Compound	Space group	Case	Theory	Remark	Result
WC-type HfS	P-6m2	(11-20) surface, 10.1 Å film	r²SCAN	-	E_vac − EF 3.60 eV
AgAl5	P-3m1	Pb substituting for Al (site 1 of 3), 1 in 20	HSE12s	-	density of states N(E) averaged over approximately EF ± 0.4 eV 0.339 states/eV per atom
HfTiCu3	P4/nmm	(100) surface, 9.5 Å film	mBEEF	doubtful: it includes the strain energy of another functional's geometry	surface formation energy 2.04 J m⁻²
AuCu3	I4/mmm, tetragonal	Cd at the Cu position (site 1 of 2), 1 in every 24 substituted	vdW-DF3-opt1	doubtful: it includes the strain energy of another functional's geometry	substitutional energy 0.20 eV
PtOF2	Pca21	sheet, 2 layers	GAM	-	valence band maximum below the vacuum level 8.96 eV
Mn2Bi3	R-3c, rhombohedral	(0001) surface, 8.7 Å thick	GGA-PBEsol	-	magnetic moment 1.29 μB/atom
HfZr4N	P-1	(110) surface, 3.7 Å film	PET-OMAD-S (machine-learned potential)	-	surface formation energy 1.84 J m⁻²
AuCuSn3	P-1, triclinic	(0 1 0) surface, 13.8 Å thick	r²SCAN	doubtful: it includes the strain energy of another functional's geometry	surface formation energy 0.33 J m⁻²
Ta8Co	I4/mmm, tetragonal	-	EAM (force field)	-	compression modulus 175 GPa
AgSnInSe3	Cmcm, orthorhombic	-	PET-MAD-S 1.6+D3(BJ) (machine-learned potential)	-	volume per atom 24.6 A^3/atom
Au5Ag4Ge	P4/mmm, tetragonal	(1 0 1) surface, 8.6 Å thick	r²SCAN+SOC	-	E_vac − EF 4.58 eV
Tl2GeF6	P-3m1, trigonal	(11-20) surface, 5.8 Å thick	r²SCAN	-	theoretical minimum direct band gap 5.327 eV